Computed values

GGA-PBEsol run on monoclinic Ti-Tl-In-Sn compound Ti2TlInSn2 in Pm (remark: doubtful: the cell and its end members may not have kept one structure) finished: mixing energy relative to TiInSn and TiTlSn in the Cmcm structure = 30.66 meV per atom
TPSS run on orthorhombic AgCd2GaO4 (silver cadmium gallium oxide) in Aem2 (remark: doubtful: it includes the strain energy of another functional's geometry) finished: enthalpy of formation = -1.05 eV/atom
r2SCAN+SOC run on rhombohedral Hf3ZrCN2(11-20) surface in R3m, 8.0 Å thick layer finished: mean density of states in a window of roughly ±0.2 eV centred on EF = 0.483 states/eV per atom
sX-LDA run on orthorhombic MgCd2O3 (magnesium cadmium oxide) in Cmc2_1, (100)-oriented surface, 5.3 Å thick layer finished: computed bandgap = 2.33 eV
r2SCANh run on trigonal BaPb2S3 (barium lead sulfide) in P-3m1, P-on-S substitution (next to 3 Ba and 3 Pb), dopant: P, 16.7% (remark: doubtful) finished: total spin moment ms of the cell = 0.250 μ_B, maximum spin magnetic moment on a single atom = 0.072 μ_B
BEEF-vdW run on Ba2ZnAl in R3m, (11-20) surface, 6.7 Å film (remark: doubtful: it includes the strain energy of another functional's geometry) finished: surface energy γ = 0.49 J/m²
r²SCAN run on hexagonal YRh3B2 (yttrium rhodium boride) in P6/mmm finished: lattice parameter along the a axis = 5.386 Å, c lattice constant = 3.124 Å
r2SCAN+D3(BJ) run on monoclinic BiSb3Te6 in Pm, nanosheet, 1 monolayer finished: enthalpy of formation = -0.10 eV/atom
HSE run on monoclinic Ba2Mg3Si4 (barium magnesium silicide) in C2/m, Al-on-Mg substitution (site 2 of 3), dopant: Al, 8.33% finished: mean density of states in a window of roughly ±0.4 eV centred on EF = 0.241 states/eV per atom
r²SCAN run on monoclinic InAl5P5Sb in Cm, Ge-on-P substitution (site 2 of 5), 1-in-15 replacement finished: lattice parameter along the a axis = 13.39 Å, b-axis lattice constant = 3.961 Å, c lattice constant = 11.41 Å, mean distance between the dopant and its 4 nearest neighbours = 2.474 Å, ΔV_atom/V_atom = 0.583 %
BEEF-vdW run on monoclinic Cr-Pt-Ni compound CrPtNi3 in C2/m finished: mean density of states in a window of roughly ±0.2 eV centred on EF = 1.546 states/eV per atom
WC run on rhombohedral Pt-Cu-In compound Pt2CuIn4 in R-3m finished: mean density of states in a window of roughly ±0.2 eV centred on EF = 0.445 states/eV per atom
vdW-DF3-opt2 run on trigonal Mg-La-Ir-Au compound Mg3La3Ir2Au in P31m finished: mean density of states in a window of roughly ±0.4 eV centred on EF = 0.646 states/eV per atom
r2SCAN+SOC run on rhombohedral LaYGeSe in R3m, neutral Ge-on-Se antisite defect, periodic cell with 28 atoms finished: mean density of states in a window of roughly ±0.4 eV centred on EF = 0.460 states/eV per atom
HSE run on tetragonal Ag-Cu compound AgCu4 in I4/mmm, Ni-on-Cu substitution (next to 12 Cu), 1-in-20 replacement finished: ΔE_sub = 0.18 eV
r2SCAN+SOC run on Mg2Hf2Ti in I4/mmm, neutral H interstitial, 25-atom cell, from the pure elements (remark: doubtful: it includes the strain energy of another functional's geometry) finished: defect formation energy = -0.71 eV
r2SCAN+rVV10 run on Ti3Cu2O in P4132, (001) surface, 8.3 Å film finished: surface energy γ = 2.46 J/m²
r²SCAN run on Y6As5Bi in C2/m finished: shortest interatomic distance = 2.854 Å
PET-OMat-S (machine-learned potential) run on rhombohedral Mg-La-Zn compound MgLa3Zn4 in R-3m finished: isotropic shear modulus μ (Hill approximation) = 18.71 GPa, Hill-averaged Young's modulus = 49.25 GPa, elastic stiffness coefficient c11 = 76.88 GPa, elastic stiffness coefficient c12 = 37.05 GPa, elastic stiffness coefficient c13 = 28.10 GPa, elastic stiffness coefficient c33 = 65.04 GPa
HISS+SOC run on monoclinic Ba2HgO2Br2(010) surface in C2/m, 6.4 Å thick layer finished: computed bandgap = 4.49 eV
r²SCAN run on monoclinic Ni3Te2Se4(110) surface in C2/m, 7.2 Å thick layer finished: surface energy γ = 0.71 J/m²
GGA-PBEsol run on tetragonal Sc-Ru-Pt-Sn compound ScRuPtSn(100) surface in I-4m2, 6.4 Å thick layer finished: mean density of states in a window of roughly ±0.2 eV centred on EF = 0.743 states/eV per atom
HSE run on tetragonal Mo-Pt-Cu compound MoPt5Cu4(101) surface in P4/mmm, 10.9 Å thick layer (remark: doubtful: it includes the strain energy of another functional's geometry) finished: surface energy γ = 2.01 J/m²
r2SCAN+D3(BJ) run on rhombohedral HfS2 (hafnium sulfide) in R-3m, nanosheet, 2-layer finished: direction-averaged hole mass mh (harmonic mean) = 0.270 mₑ
r²SCAN run on trigonal Zn3SSe2 in P3m1, neutral S vacancy (site 1 of 2), periodic cell with 36 atoms finished: computed widest gap in the density of states around EF = 1.663 eV, computed ε(lowest unoccupied) − ε(highest occupied) = 1.663 eV
HSE run on CsHgInCl6 in P312 finished: computed smallest direct gap = 4.180 eV
HSE run on monoclinic BeZn6S4Te3 in Cm, neutral Be self-interstitial, periodic cell with 28 atoms finished: computed widest gap in the density of states around EF = 1.563 eV, computed ε(lowest unoccupied) − ε(highest occupied) = 1.563 eV
rev-vdW-DF2 run on tetragonal La-Y-Ag compound LaY4Ag(101) surface in P4/mmm, 10.4 Å thick layer finished: mean density of states in a window of roughly ±0.2 eV centred on EF = 1.604 states/eV per atom
HSE12s run on tetragonal Hf-Cr-Pt compound HfCrPt6 in P4/mmm, Nb-on-Hf substitution, 1-in-4 replacement finished: mean density of states in a window of roughly ±0.4 eV centred on EF = 0.413 states/eV per atom, spin polarization near EF = -16.67 %, total spin moment ms of the cell = 18.26 μ_B, maximum spin magnetic moment on a single atom = 3.591 μ_B
r²SCAN run on tetragonal Zr-Ga compound Zr5Ga3(101) surface in I4/mcm, 7.2 Å thick layer finished: average nearest-neighbour interatomic distance = 2.793 Å, film thickness (nucleus to nucleus) = 5.788 Å, shortest interatomic distance = 2.758 Å
r2SCAN+SOC run on MgZrO3 in R-3, (11-20) surface, 5.3 Å film (remark: doubtful: it includes the strain energy of another functional's geometry) finished: surface energy γ = 1.22 J/m²
HSE run on tetragonal ScZrSi (scandium zirconium silicide) in P4/nmm finished: mean density of states in a window of roughly ±0.2 eV centred on EF = 0.443 states/eV per atom